Computed values

| crystal | case | theory | remark | average adatom–adatom binding energy per atom of the cluster, isolated-adatom reference (positive = attractive) [eV] | E_form per atom (vs. bulk metal) [eV] |
|---|---|---|---|---|---|
| cluster of 3 Fe atoms on Si(111) terminated by a single H on each top Si atom | lowest form found, including any reaction with the surface | r2SCAN+rVV10 | this method missed its lab check; an atom lies within the surface; the lowest form lies wholly beneath the top layer; it reacts with the surface, and a lower structure may well be missing | 0.12 | 1.55 |